Computed values

MoBO3 (R-3c, rhombohedral), temperature: 300, mass of: Mo, mass: 45.0; Boltzmann equation in r2SCAN+U, with Mo's mass set to 45 (remark: without scattering by spins); κl,avg (300 K, BTE, r2SCAN+U, mass of one element modified) 43.72 W/(m K); largest principal value of the r2SCAN+U BTE lattice thermal conductivity tensor at 300 K after mass substitution on one element 44.71 W/(m K); minimum over directions of the lattice thermal conductivity κl at 300 K from r2SCAN+U Boltzmann transport with mass substitution on one element 41.73 W/(m K); ratio of κph in the most conductive direction to that in the least conductive at 300 K with one element assigned a different mass (BTE, r2SCAN with Hubbard U) 1.07; directionally averaged lattice thermal conductivity of the isotopically pure crystal at 300 K from the Boltzmann transport equation using r²SCAN+U, with an altered atomic mass for one element 45.41 W/(m K); κL along a at 300 K (r2SCAN+U BTE, one element's mass changed) 44.71 W/(m K)
lutetium copper tantalum oxide LuCu6Ta7O22 (C2, monoclinic), temperature: 300, mass of: Cu, mass: 4.0; Boltzmann equation in r2SCAN+U, with Cu's mass set to 4; κl,avg (300 K, BTE, r2SCAN+U, mass of one element modified) 2.61 W/(m K); largest principal value of the r2SCAN+U BTE lattice thermal conductivity tensor at 300 K after mass substitution on one element 2.84 W/(m K); minimum over directions of the lattice thermal conductivity κl at 300 K from r2SCAN+U Boltzmann transport with mass substitution on one element 2.20 W/(m K); ratio of κph in the most conductive direction to that in the least conductive at 300 K with one element assigned a different mass (BTE, r2SCAN with Hubbard U) 1.29; directionally averaged lattice thermal conductivity of the isotopically pure crystal at 300 K from the Boltzmann transport equation using r²SCAN+U, with an altered atomic mass for one element 2.61 W/(m K); average phonon linewidth-to-frequency ratio at 300 K from the r2SCAN+U Boltzmann transport equation with the mass of one element modified 3.44 %
RbCrV3O8 (Cm), temperature: 300, mass of: Cr, mass: 114.8; Boltzmann equation in r2SCAN+U, with Cr's mass set to 114.8 (remark: without scattering by spins); κl,avg (300 K, BTE, r2SCAN+U, mass of one element modified) 7.51 W/(m K); largest principal value of the r2SCAN+U BTE lattice thermal conductivity tensor at 300 K after mass substitution on one element 13.40 W/(m K); minimum over directions of the lattice thermal conductivity κl at 300 K from r2SCAN+U Boltzmann transport with mass substitution on one element 4.41 W/(m K); ratio of κph in the most conductive direction to that in the least conductive at 300 K with one element assigned a different mass (BTE, r2SCAN with Hubbard U) 3.04; directionally averaged lattice thermal conductivity of the isotopically pure crystal at 300 K from the Boltzmann transport equation using r²SCAN+U, with an altered atomic mass for one element 7.56 W/(m K); κL along a at 300 K (r2SCAN+U BTE, one element's mass changed) 4.41 W/(m K)
cobalt gold oxide CoAuO2 (R-3m, rhombohedral), temperature: 300, mass of: Au, mass: 107.9; Boltzmann equation in r2SCAN+U, with Au's mass set to 107.9; κl,avg (300 K, BTE, r2SCAN+U, mass of one element modified) 78.89 W/(m K); largest principal value of the r2SCAN+U BTE lattice thermal conductivity tensor at 300 K after mass substitution on one element 88.75 W/(m K); minimum over directions of the lattice thermal conductivity κl at 300 K from r2SCAN+U Boltzmann transport with mass substitution on one element 59.17 W/(m K); ratio of κph in the most conductive direction to that in the least conductive at 300 K with one element assigned a different mass (BTE, r2SCAN with Hubbard U) 1.50; directionally averaged lattice thermal conductivity of the isotopically pure crystal at 300 K from the Boltzmann transport equation using r²SCAN+U, with an altered atomic mass for one element 78.99 W/(m K); average phonon linewidth-to-frequency ratio at 300 K from the r2SCAN+U Boltzmann transport equation with the mass of one element modified 0.36 %
rubidium cobalt manganese oxide RbCoMn2O6 (P-31m, trigonal), temperature: 300, mass of: Rb, mass: 39.1; Boltzmann equation in r2SCAN+U, with Rb's mass set to 39.1 (remark: without scattering by spins); κl,avg (300 K, BTE, r2SCAN+U, mass of one element modified) 24.47 W/(m K); largest principal value of the r2SCAN+U BTE lattice thermal conductivity tensor at 300 K after mass substitution on one element 35.62 W/(m K); minimum over directions of the lattice thermal conductivity κl at 300 K from r2SCAN+U Boltzmann transport with mass substitution on one element 2.17 W/(m K); directionally averaged lattice thermal conductivity of the isotopically pure crystal at 300 K from the Boltzmann transport equation using r²SCAN+U, with an altered atomic mass for one element 24.54 W/(m K); κL along a at 300 K (r2SCAN+U BTE, one element's mass changed) 35.62 W/(m K); b-axis κL at 300 K (r2SCAN+U, phonon BTE, one element's mass altered) 35.62 W/(m K)
trirutile Ta2VO6, temperature: 300, grain: 50, mass of: Ta, mass: 51.0; Boltzmann equation in r2SCAN+U, with Ta's mass set to 51 (remark: without scattering by spins); κl,avg (300 K, BTE, r2SCAN+U, mass of one element modified) 11.11 W/(m K); largest principal value of the r2SCAN+U BTE lattice thermal conductivity tensor at 300 K after mass substitution on one element 11.30 W/(m K); minimum over directions of the lattice thermal conductivity κl at 300 K from r2SCAN+U Boltzmann transport with mass substitution on one element 10.73 W/(m K); ratio of κph in the most conductive direction to that in the least conductive at 300 K with one element assigned a different mass (BTE, r2SCAN with Hubbard U) 1.05; directionally averaged lattice thermal conductivity of the isotopically pure crystal at 300 K from the Boltzmann transport equation using r²SCAN+U, with an altered atomic mass for one element 11.13 W/(m K); κL along a at 300 K (r2SCAN+U BTE, one element's mass changed) 11.30 W/(m K)
MgNiO2 (R-3m), temperature: 300, grain: 20, mass of: Mg, mass: 58.7; Boltzmann equation in r2SCAN+U, with Mg's mass set to 58.7 (remark: without scattering by spins); κl,avg (300 K, BTE, r2SCAN+U, mass of one element modified) 25.60 W/(m K); largest principal value of the r2SCAN+U BTE lattice thermal conductivity tensor at 300 K after mass substitution on one element 26.50 W/(m K); minimum over directions of the lattice thermal conductivity κl at 300 K from r2SCAN+U Boltzmann transport with mass substitution on one element 25.16 W/(m K); ratio of κph in the most conductive direction to that in the least conductive at 300 K with one element assigned a different mass (BTE, r2SCAN with Hubbard U) 1.05; directionally averaged lattice thermal conductivity of the isotopically pure crystal at 300 K from the Boltzmann transport equation using r²SCAN+U, with an altered atomic mass for one element 26.70 W/(m K); κL along a at 300 K (r2SCAN+U BTE, one element's mass changed) 25.16 W/(m K)
cadmium nickel manganese oxide Cd2NiMnO4 (P2/c, monoclinic), temperature: 300, mass of: Mn, mass: 207.0; Boltzmann equation in r2SCAN+U, with Mn's mass set to 207 (remark: without scattering by spins); κl,avg (300 K, BTE, r2SCAN+U, mass of one element modified) 4.70 W/(m K); largest principal value of the r2SCAN+U BTE lattice thermal conductivity tensor at 300 K after mass substitution on one element 5.03 W/(m K); minimum over directions of the lattice thermal conductivity κl at 300 K from r2SCAN+U Boltzmann transport with mass substitution on one element 4.38 W/(m K); ratio of κph in the most conductive direction to that in the least conductive at 300 K with one element assigned a different mass (BTE, r2SCAN with Hubbard U) 1.15; directionally averaged lattice thermal conductivity of the isotopically pure crystal at 300 K from the Boltzmann transport equation using r²SCAN+U, with an altered atomic mass for one element 4.72 W/(m K); κL along a at 300 K (r2SCAN+U BTE, one element's mass changed) 4.56 W/(m K)